Cu substituting for Si near the interface between SiO2 and Si(001) (at a depth of 3.6 Å in the Si from interface 1) was studied in r2SCAN (remark: one site in one model), where its 0/-1 CTL with respect to the VBM of Si equals 0.14 eV.

Within HISS, interstitial F near the interface of Si4O5N2 on Si(001) (0.6 Å into the amorphous Si4O5N2 from interface 2, bonded to 1 Si at charge +1, bonded to 1 Si at charge -1) (remark: one site in one model; includes a wider rearrangement of the stack; its rebonding leaves an atom further out short of a bond; the same calculation in HSE06 missed its lab check) is found to have a +1/0 CTL with respect to the VBM of Si of 0.84 eV.

Within HSE06, an O vacancy with added 2 F near the interface of HfO2/SiO2 on Si(001) (model 2) (at a depth of 0.0 Å in Si, measured from interface 1 between its upper (001) face and SiO2) (remark: one site in one model; one charge is only metastable; this method missed its lab check) is found to have a +2/0 CTL with respect to the VBM of Si of -0.19 eV and a +1/0 CTL with respect to the VBM of Si of -0.82 eV.

N vacancy close to the Si(001)/Si3N4 interface (0.5 Å into the Si from interface 2, at a site bonded to 3 Si) was studied in HISS (remark: one site in one model; the carrier is trapped on other atoms nearby; its rebonding leaves an atom further out short of a bond; not converged with the cell's size; the same calculation in HSE06 missed its lab check), where its 0/-1 CTL with respect to the VBM of Si equals 0.75 eV.